Simulation summary

hexagonal MoRu₂B₅ in P-6m2, no. 187 | r2SCAN | formation energy: -0.33 eV per atom